## CuBSeS (space group Cc, No. 9), temperature: 600, bands: hse06, carriers: holes, doping: 19
strained cells' stresses (r2SCAN) results
longitudinal elastic stiffness given to AMSET: 190 GPa

## Mg2Ge3O8 (space group P63mc, No. 186), temperature: 300
r²SCAN results
lattice contribution to the c-axis thermal conductivity at room temperature from Boltzmann transport theory at the r2SCAN level: 9.40 W m⁻¹ K⁻¹

## PrVO4 (space group I41/amd)
r²SCAN results
remark: 4f moments left out
net spin moment: 0.00 μB/atom

## CdGa4P4S (space group R3m, No. 160)
HSE results
volume per atom: 21.3 Å3/atom